CCSD(T)//PBE0-D3(BJ) gives the gas-phase reaction ZrCp2(OMe)2 → ZrCp2(OMe) + OMe (remark: not checked against measurements) an enthalpy of bond dissociation at 298 K of 395.2 kJ/mol. CCSD(T)//PBE0-D3(BJ) predicts that the gas-phase reaction SiCl3(NHEt) → SiCl3 + NHEt (remark: not checked against measurements) has an enthalpy of bond dissociation at 298 K of 438.2 kJ/mol.